| Formula | Symmetry | Case | Method | m_h* (harmonic average over directions) [mₑ] |
|---|---|---|---|---|
| wolframite-type MgO₄W | P2/c, #13 | -0.75% uniaxial deformation along [100] | mBJ | 3.140 |